First-principles data

Cu2O (Pn-3m), Cd on Cu's site | r2SCAN with HSE06 band edges | transition level ε(+/0) measured from the VBM: 1.28 eV | transition level ε(+/0) measured down from the CBM: 0.75 eV | transition level ε(0/-) measured from the VBM: 1.77 eV | transition level ε(0/-) measured down from the CBM: 0.26 eV
potassium lead sulfate (No. 166), vanadium replacing Pb | HSE06 | transition level ε(2+/+) measured from the VBM: 0.69 eV | transition level ε(2+/+) measured down from the CBM: 5.38 eV | transition level ε(+/0) measured from the VBM: 2.56 eV | transition level ε(+/0) measured down from the CBM: 3.51 eV | transition level ε(0/-) measured from the VBM: 5.80 eV | transition level ε(0/-) measured down from the CBM: 0.26 eV